Calculated properties

elementary step C2H6* → 2CH3* on the Rh(100) surface by RPBE//rev-vdW-DF2 (remark: the reactant is unbound in this method, so this means little) → energy barrier for the surface reaction from the adsorbed initial state 2.02 eV